crystal; space group; case; method; remark; CBM depth below vacuum [eV]; observed
ordered Cd₀.₂₅Mg₀.₇₅O(010) surface; Cm, no. 8; 5.1 Å thick; PBE; -; 3.52; -
In2CS; P3m1; (11-20) surface, 7.6 Å film; PBE; -; 4.39; -
In3P2As; Imm2; (100) surface, 4.2 Å film; revPBE; -; 3.44; -
Sr2SeS; P4/mmm; (110) surface, 6.2 Å film; PBE+D3(BJ); -; 1.92; -
mercury selenide(101̄0) surface; P3₂21, no. 154; 4.9 Å thick; HSE06@PBE; -; 4.24; -
ordered Sn₀.₂₅Si₀.₇₅(010) surface; Fmm2, no. 42; 4.8 Å slab, dangling bonds saturated with H; PBEsol; -; 3.94; -
SnSi₂Ge₃(010) surface; Imm2, no. 44; 18.2 Å slab, dangling bonds saturated with H; HSE06@PBE; -; 3.39; -
ordered Mg₀.₅Cd₀.₅S(112̄0) surface; P3m1, no. 156; 12.2 Å thick; PBEsol; -; 4.00; -
ordered Ge₀.₅Si₀.₅O₂(001) surface; P2₁, no. 4; 21.4 Å thick; PBE0@PBE; -; 4.66; -
scandium nitride; -; (001) thin film, thickness ~11 Å, In replacing the outermost Sc atoms; LAK; -; 3.15; -
ordered PbSe₀.₈Te₀.₂(110) surface; C2/m, no. 12; 8.2 Å thick; PBEsol; -; 3.77; -
ordered WS₁.₂Se₀.₈; Cm, no. 8; nanosheet, 1 monolayer; LDA; -; 4.00; -
SnMg₂SiN₄(100) surface; I4̄, no. 82; 11.8 Å thick; revPBE; -; 4.65; -
CdSiNSb(112̄0) surface; P3m1, no. 156; 7.8 Å thick; LDA; -; 4.00; -
β-cristobalite SiO2; I-42d; (110) surface, 10.7 Å film; PBE; -; 4.50; SiO2 (phase not stated): electron affinity 0.9 eV
β-sodium disulfide(112̄0) surface; -; 11.3 Å thick; PBEsol; -; 3.04; -
TiCoBi; F-43m; (110) surface, 8.4 Å film; LDA; -; 4.23; -
Li₄NF(001) surface; I4₁/a, no. 88; 9.8 Å thick; PBE; -; 1.49; -
ordered InTe₀.₅Se₀.₅; R3m, no. 160; nanosheet, 1 monolayer; revPBE+D3; doubtful; 4.39; -
zinc-blende GaAs; F-43m; (110) surface, 18.3 Å film; PBE; -; 4.24; electron affinity 4.07 eV (single crystal, (110) face, photoelectric threshold minus gap)
wurtzite aluminum arsenide(101̄0) surface; -; 7.0 Å thick; HSE03; -; 3.60; AlAs (F-43m): electron affinity 3.5 eV (approximate value)
InAlPAs; R3m; (11-20) surface, 12.4 Å film; PBE+D3(BJ); -; 4.03; -
BiSrBa(100) surface; I4/mmm, no. 139; 5.1 Å thick; LDA; -; 0.38; -
magnesium metasilicate; -; (100) thin film, ~10 Å thick, indexed on the ordered crystal's axes, outermost Si replaced by Sn; HSE06@PBE; -; 3.63; -
BiLaO₂I₂; -; As replacing Bi (As_Bi) in a sheet, substituted fraction x = 1/4; PBEsol; doubtful; 4.42; -
InBiSe₂Te; R3m, no. 160; nanosheet, 2L; PBEsol; doubtful; 4.91; -
ordered Sn₀.₅Ge₀.₅Se; P2₁/m, no. 11; nanosheet, 2L; PBEsol; -; 4.13; -
ordered W₀.₂₅Mo₀.₇₅S₂; Cm, no. 8; nanosheet, 1 monolayer; PBE+D3(BJ); -; 4.10; -
Bi₃SbS₆; -; nanosheet; PBE; doubtful; 5.23; -
Sc2Sb2SeS2Te3; -; sheet; r²SCAN; doubtful; 4.61; -
α-PbO2-type tin dioxide(100) surface; Pbcn, no. 60; 7.1 Å thick; PBEsol; -; 6.64; SnO2 (P42/mnm): electron affinity 4.3 eV
zinc-blende GaN; F-43m; (110) surface, 6.4 Å film; vdW-DF-cx; -; 4.41; GaN (P63mc): electron affinity 4.1 eV (n-type)